Computed values

Cu at the coherent twin boundary of a Σ3 (111)[1-10] symmetric tilt bicrystal of fcc Ir (Ir-site substitution, solute areal density 5.21 nm⁻²) was studied in r²SCAN, where its shortest Cu-Ir contact equals 2.70 Å, its Cu solute Bader net charge equals 0.37 e and its solute-induced expansion normal to the boundary (relative to the clean boundary) equals -0.06 Å.